Calculated properties

According to r2SCAN+rVV10, H2 adsorbed on AlN(0001) terminated by 75% Al-NH2 and 25% Al-NH3, following the surface step N-H(s) + MoCl5 → N-MoCl4(s) + HCl (1.00 nm² periodic slab model) (remark: the polar slab has an unscreened field; the precursor's own reaction is doubtful) has a closest H···Mo contact, H of the molecule to Mo of the surface of 3.41 Å and a Bader net charge of the adsorbate of 0.00 e.

According to r2SCAN+rVV10, H2 adsorbed on a-Al2O3 surface (7.2 OH·nm⁻²) after conversion of Mo(C6H6)2 to Mo(C6H6)* with C6H6 evolution (1.11 nm² periodic slab model) (remark: one patch of a glass that a learned potential made; the precursor's own reaction is doubtful; the slab has a lower form) has a closest H···Mo contact, H of the molecule to Mo of the surface of 1.85 Å, an increase in d(H-H) over its gas-phase value for the adsorbed molecule's most stretched H-H bond of 14 % and a Bader net charge of the adsorbate of -0.12 e.